DFT results

| compound | space group | system | method | remark | result |
|---|---|---|---|---|---|
| diamond cubic Si | Fd-3m | Sb on Si's site next to a vacancy of Si, in its lowest form at each charge | HSE06 | the spin is unsure | transition level above the valence band top at a hydrostatic volume change of -1.5% (+1/0) 0.187 eV; transition level above the valence band top at a hydrostatic volume change of +1.5% (+1/0) 0.231 eV; transition level above the valence band top at +2% biaxial strain in the (001) plane in the most favourable orientation (+1/0) 0.091 eV; transition level above the valence band top at -1% strain under uniaxial stress along [110] in the most favourable orientation (+1/0) 0.099 eV; transition level above the valence band top at +1% strain under uniaxial stress along [110] in the most favourable orientation (+1/0) 0.194 eV |
| HfZrO4 | Pc, no. 7 | pair made of Hf-site Mg and Hf-site Ti, ordered alloy, lowest-energy configuration for each charge state | HSE06 | the pair may not be bound; the supercell may bias an open shell's anisotropy; its two charges lie on unlike sites or axes; not checked against measurements | transition level above the valence band top at a hydrostatic volume change of -1.5% (-2/-3) 4.223 eV; transition level above the valence band top at a hydrostatic volume change of +1.5% (-2/-3) 4.070 eV; transition level above the valence band top at -2% biaxial strain in the (001) plane (-2/-3) 4.266 eV; transition level above the valence band top at +2% biaxial strain in the (001) plane (-2/-3) 4.076 eV; transition level above the valence band top at -1% strain under uniaxial stress along [100] (-2/-3) 4.114 eV; transition level above the valence band top at +1% strain under uniaxial stress along [100] (-2/-3) 4.167 eV |
| wurtzite AlN | - | pair made of Al-site Ga and Al-site Hf, charge-state-specific ground-state geometry | HSE06 | not checked against measurements | transition level above the valence band top at a hydrostatic volume change of -1.5% (+1/0) 4.961 eV; transition level above the valence band top at a hydrostatic volume change of +1.5% (+1/0) 4.896 eV; transition level above the valence band top at -2% biaxial strain in the (001) plane (+1/0) 5.089 eV; transition level above the valence band top at -1% strain under uniaxial stress along [100] in the most favourable orientation (+1/0) 4.956 eV; transition level above the valence band top at +1% strain under uniaxial stress along [100] in the most favourable orientation (+1/0) 4.889 eV |
| 4H-SiC | P63mc, no. 186 | pair made of Si-site Al and Si-site Sc, charge-state-specific ground-state geometry | HSE06 | the pair may not be bound; its two charges lie on unlike sites or axes; not checked against measurements | transition level above the valence band top at a hydrostatic volume change of -1.5% (-1/-2) 1.189 eV; transition level above the valence band top at a hydrostatic volume change of +1.5% (-1/-2) 1.142 eV; transition level above the valence band top at -2% biaxial strain in the (001) plane (-1/-2) 1.119 eV; transition level above the valence band top at +2% biaxial strain in the (001) plane (-1/-2) 1.046 eV; transition level above the valence band top at -1% strain under uniaxial stress along [100] in the most favourable orientation (-1/-2) 1.108 eV; transition level above the valence band top at +1% strain under uniaxial stress along [100] in the most favourable orientation (-1/-2) 1.127 eV |
| beta-Ga2O3 | C2/m, no. 12 | pair made of O-site C and Ga-site Zn, charge-state-specific ground-state geometry | HSE06 | the supercell may bias an open shell's anisotropy; not checked against measurements | transition level above the valence band top at a hydrostatic volume change of -1.5% (+3/0) 2.928 eV; transition level above the valence band top at a hydrostatic volume change of +1.5% (+3/0) 2.938 eV; transition level above the valence band top at -2% biaxial strain in the (001) plane (+3/0) 2.987 eV; transition level above the valence band top at +2% biaxial strain in the (001) plane (+3/0) 2.784 eV; transition level above the valence band top at -1% strain under uniaxial stress along [100] (+3/0) 2.957 eV; transition level above the valence band top at +1% strain under uniaxial stress along [100] (+3/0) 2.906 eV |
| tetragonal rutile SnO2 | - | pair made of Sn-site Ta and Sn-site Zn, charge-state-specific ground-state geometry | HSE06 | the supercell may bias an open shell's anisotropy; not checked against measurements | transition level above the valence band top at a hydrostatic volume change of -1.5% (0/-1) 0.889 eV; transition level above the valence band top at a hydrostatic volume change of +1.5% (0/-1) 0.907 eV; transition level above the valence band top at -2% biaxial strain in the (001) plane (0/-1) 0.874 eV; transition level above the valence band top at +2% biaxial strain in the (001) plane (0/-1) 0.927 eV; transition level above the valence band top at -1% strain under uniaxial stress along [100] in the most favourable orientation (0/-1) 0.899 eV; transition level above the valence band top at +1% strain under uniaxial stress along [100] in the most favourable orientation (0/-1) 0.903 eV |
| CaF2 | Fm-3m | La on Ca's site next to Na on Ca's site, in its lowest form at each charge | HSE06 | the supercell may bias an open shell's anisotropy; not checked against measurements | transition level above the valence band top at a hydrostatic volume change of -1.5% (+1/0) 0.802 eV; transition level above the valence band top at a hydrostatic volume change of +1.5% (+1/0) 0.827 eV; transition level above the valence band top at -2% biaxial strain in the (001) plane in the most favourable orientation (+1/0) 0.766 eV; transition level above the valence band top at +2% biaxial strain in the (001) plane in the most favourable orientation (+1/0) 0.807 eV; transition level above the valence band top at -1% strain under uniaxial stress along [110] in the most favourable orientation (+1/0) 0.808 eV; transition level above the valence band top at +1% strain under uniaxial stress along [110] in the most favourable orientation (+1/0) 0.813 eV |
| CuAu-I ordered InGaAs2 | P-4m2, no. 115 | pair made of In-site Si and an In-site vacancy, ordered alloy, lowest-energy configuration for each charge state | HSE06 | not checked against measurements | transition level above the valence band top at a hydrostatic volume change of -1.5% (-1/-2) 0.473 eV; transition level above the valence band top at a hydrostatic volume change of +1.5% (-1/-2) 0.462 eV; transition level above the valence band top at -2% biaxial strain in the (001) plane (-1/-2) 0.498 eV; transition level above the valence band top at +2% biaxial strain in the (001) plane (-1/-2) 0.420 eV; transition level above the valence band top at -1% strain under uniaxial stress along [100] of the tetragonal cell in the most favourable orientation (-1/-2) 0.477 eV; transition level above the valence band top at +1% strain under uniaxial stress along [100] of the tetragonal cell in the most favourable orientation (-1/-2) 0.466 eV |
| rutile GeO2 | P42/mnm, no. 136 | Ge-site Tc, charge-state-specific ground-state geometry | HSE06 | the supercell may bias an open shell's anisotropy; not checked against measurements | transition level above the valence band top at a hydrostatic volume change of -1.5% (+2/+1) 0.522 eV; transition level above the valence band top at a hydrostatic volume change of +1.5% (+2/+1) 0.548 eV; transition level above the valence band top at -2% biaxial strain in the (001) plane (+2/+1) 0.525 eV; transition level above the valence band top at +2% biaxial strain in the (001) plane (+2/+1) 0.591 eV; transition level above the valence band top at -1% strain under uniaxial stress along [100] (+2/+1) 0.536 eV; transition level above the valence band top at +1% strain under uniaxial stress along [100] (+2/+1) 0.546 eV |
| monoclinic HfO2 | P21/c, no. 14 | pair made of Hf-site La and Hf-site Sn, charge-state-specific ground-state geometry | HSE06 | the supercell may bias an open shell's anisotropy; not checked against measurements | transition level above the valence band top at a hydrostatic volume change of -1.5% (0/-1) 1.008 eV; transition level above the valence band top at a hydrostatic volume change of +1.5% (0/-1) 0.988 eV; transition level above the valence band top at -2% biaxial strain in the (001) plane (0/-1) 1.102 eV; transition level above the valence band top at +2% biaxial strain in the (001) plane (0/-1) 0.929 eV; transition level above the valence band top at -1% strain under uniaxial stress along [100] (0/-1) 1.059 eV; transition level above the valence band top at +1% strain under uniaxial stress along [100] (0/-1) 0.922 eV |
| sphalerite-type CdTe | - | Te-site vacancy, charge-state-specific ground-state geometry | HSE06 | not checked against measurements | transition level above the valence band top at a hydrostatic volume change of -1.5% (+2/0) 1.038 eV; transition level above the valence band top at a hydrostatic volume change of +1.5% (+2/0) 1.256 eV; transition level above the valence band top at -2% biaxial strain in the (001) plane in the most favourable orientation (+2/0) 0.962 eV; transition level above the valence band top at +2% biaxial strain in the (001) plane in the most favourable orientation (+2/0) 1.147 eV; transition level above the valence band top at -1% strain under uniaxial stress along [110] in the most favourable orientation (+2/0) 1.064 eV; transition level above the valence band top at +1% strain under uniaxial stress along [110] in the most favourable orientation (+2/0) 1.145 eV |
| wurtzite GaN | - | pair made of Ga-site Fe and Ga-site Li, charge-state-specific ground-state geometry | HSE06 | its two charges lie on unlike sites or axes; not checked against measurements | transition level above the valence band top at a hydrostatic volume change of -1.5% (-1/-2) 1.375 eV; transition level above the valence band top at a hydrostatic volume change of +1.5% (-1/-2) 1.352 eV; transition level above the valence band top at -2% biaxial strain in the (001) plane (-1/-2) 1.347 eV; transition level above the valence band top at +2% biaxial strain in the (001) plane (-1/-2) 1.257 eV; transition level above the valence band top at -1% strain under uniaxial stress along [100] in the most favourable orientation (-1/-2) 1.325 eV; transition level above the valence band top at +1% strain under uniaxial stress along [100] in the most favourable orientation (-1/-2) 1.335 eV |
| rhombohedral LaAlO3 | R-3c | F on O's site next to N on O's site, in its lowest form at each charge | HSE06 | rough, as the host's stress is far from linear; the supercell may bias an open shell's anisotropy; its two charges lie on unlike sites or axes; not checked against measurements | transition level above the valence band top at a hydrostatic volume change of -1.5% (+1/0) 1.871 eV; transition level above the valence band top at a hydrostatic volume change of +1.5% (+1/0) 1.883 eV; transition level above the valence band top at +2% biaxial strain in the (001) plane (+1/0) 1.842 eV; transition level above the valence band top at -1% strain under uniaxial stress along [100] in the most favourable orientation (+1/0) 1.767 eV; transition level above the valence band top at +1% strain under uniaxial stress along [100] in the most favourable orientation (+1/0) 1.860 eV |